DFT results

Sc2ZrCoCu2Al3 (space group Amm2), (010) surface, 22.6 Å film by DFT-HSE06 => calculated Eg 0.00 eV
Zn4Al(0001) surface (space group R-3m), film thickness 10.9 Å by DFT-HSE06 => calculated Eg 0.00 eV